Calculated properties

Q: What does HSE06-D3(BJ)//r²SCAN+rVV10 give for the reaction O-H* + GaMe3 → O-GaMe2* + CH4 (first ligand exchange) on 2×1-reconstructed Si(100) with OH and H sharing each dimer and no alternation of the OH side along the row (1.18 nm² cell) (remark: r2SCAN+rVV10 missed its lab check on barriers; includes a rearrangement after desorption)?
A: The overall energy barrier including desorption (largest rise from any state to a later one) is 0.90 eV.

Q: What does rev-vdW-DF2 give for outward diffusion of F at the Mo(110) surface (the most weakly bound atom of an adsorbed layer of 5.3 F atoms/nm² (3 per cell), with the others left on the surface, from its most stable site 2.15 to 4.3 Å deep to that on the surface) (remark: not checked against measurements; the saddle leads to a state with another adatom moved)?
A: The overall activation barrier E_a (not ZPE-corrected) is 0.71 eV, the ΔE_ZPE (transition state minus initial state) is -0.02 eV and the kinetic prefactor (300 °C) is 6.5e+12 s⁻¹.

Task: estimate the rev-vdW-DF2//r²SCAN+rVV10 result for the reaction O-SiMe3* + Hf(NEtMe)4 → O-Hf(NEtMe)3* + SiMe3(NEtMe) (inhibitor's displacement; following O-H* + SiMe3(NMe2) → O-SiMe3* + HNMe2; the grafted Si is bonded to one O of the surface) on silanol-terminated SiO2(101) in the α-cristobalite structure, α_OH = 4.9 OH/nm² (single silanols only) (1.63 nm² cell) (remark: not checked against measurements; a higher saddle may lie on the way; includes a rearrangement after desorption).
Answer: overall energy barrier including desorption (largest rise from any state to a later one) 2.41 eV

Task: estimate the rev-vdW-DF2 result for inward diffusion of N at the Ru(0001) surface (the most weakly bound atom of an adsorbed layer of 5.2 N atoms/nm² (3 per cell), with the others left on the surface, from its most stable site on the surface to that up to 2.15 Å deep) (remark: not checked against measurements).
Answer: overall activation barrier E_a (not ZPE-corrected) 2.73 eV, ΔE_ZPE (transition state minus initial state) -0.01 eV and kinetic prefactor (300 °C) 7.1e+12 s⁻¹

Q: What does RPBE//r²SCAN+rVV10 give for the etch step *RhCl2 + *Cl → RhCl3(g) (the Rh is an adatom, and takes Cl from the terrace) on Rh(111) with a terrace Cl coverage of 6.0 nm⁻² (0.99 nm² cell) (remark: not checked against measurements; another form of the site takes a further ligand with no barrier; its electronic state is in doubt; r2SCAN+rVV10's magnetism here may be an artefact; the open-shell product is less sure)?
A: The overall barrier including desorption (largest rise from any state to a later one) is 1.35 eV.